Simulation summary

We ran r2SCAN meta-GGA on cubic AsB in F-43m, cubic (in tension along [211], other stresses relaxed) and found that its min. phonon freq. (15% tensile strain, small-supercell q-points, excl. Γ acoustic modes, imaginary if < 0) is 4.21 THz.

We ran r2SCAN meta-GGA on NbAl3 in I4/mmm (D022 structure, under a constant hydrostatic pressure of 4 GPa, in tension along [001], other stresses relaxed, stress and strain counted from the hydrostatic state) and found that its min. phonon freq. (15% tensile strain, small-supercell q-points, excl. Γ acoustic modes, imaginary if < 0) is 1.91 THz.

When orthorhombic Rh2Si in Pnma, orthorhombic (Co2Si-type structure, axes b < a < c, in tension along [001], other stresses relaxed) is calculated with r2SCAN meta-GGA, the min. phonon freq. (10% tensile strain, small-supercell q-points, excl. Γ acoustic modes, imaginary if < 0) is 2.52 THz.